tetragonal Ru3NiSi2 (#115) was studied in PET-OMat-S (machine-learned potential), where its V/N equals 14.3 Å3/atom.
SrFeCoSi2 (I-4m2) (+0.75% biaxial strain in the (001) plane) was studied in PET-OMat-S (machine-learned potential), where its V/N equals 17.0 Å3/atom.
Within hybrid DFT (HSE06), In4Al2NSb5 (Pm) is found to have a V/N of 29.1 Å3/atom.
Within hybrid DFT (HSE06), tetragonal In2GaAlAs4 (#82) is found to have a V/N of 25.5 Å3/atom.